Simulation summary

With DFT (LDA), we obtain for Al_Ca⁰ (4-fold site) in Ca4ZnAl [P4/mmm, no. 123] (24-atom cell, from the pure elements) (remark: doubtful: it includes the strain energy of another functional's geometry) a formation enthalpy of 0.41 eV. With EAM (force field), we obtain for a Fe3Ni5(11-20) slab [R3m, no. 160] (3.7 Å film) a surface energy γ of 1.90 J/m². With DFT-PBEsol, we obtain for Sr_La (site 1 of 2) in cubic lanthanum oxide [Ia-3, no. 206] (1 in 16) a lattice parameter a of 11.28 Å, an average distance from the dopant site to its 6 nearest neighbors of 2.525 Å and a change in average atomic volume of 0.113 %. With PBEsol+DMFT, we obtain for v_W⁰ (site 2 of 2) in NbW2S3Se3 [P3m1, no. 156] (36-atom cell) a max. long-lived d moment (PM state) of 0.204 Bohr magnetons and a largest equal-time local magnetic moment of any d shell of 1.697 Bohr magnetons.